Formula & Case & Method & Remark & Result \\
\hline
N on C's site with added H near the interface of SiO2 on 4H-SiC(11-20) & 2.4 Å into the 4H-SiC from interface 1 & HSE06 & one site in one model; the passivant doesn't stay bonded at the defect; not checked against measurements & energy required to remove the H atom to a free neutral atom at fixed defect charge 0 3.12 eV; H binding energy relative to the gas-phase atom (positive when bound, E_F midway between the VBM and CBM of 4H-SiC) 2.95 eV; H binding energy E_b (free-atom reference, positive if bound, E_F at the 4H-SiC CBM) 1.97 eV \\
aqueous cleavage of the Sb-O bond of Sb(OH)2-OSb(OH)2 (a cluster model of the native oxide of a III-V compound of Sb) by H3PO4 & 3 further explicit waters, etchant at 1 mol/L, associative path & ωB97M-V/SMD//B3LYP-D4 & this method missed its lab check; no saddle was found, so a constrained structure stands in for it & electronic energy of the antimony–oxygen bond cleavage transition state (TS2) referenced to the infinitely separated reactants -55.8 kJ mol⁻¹ \\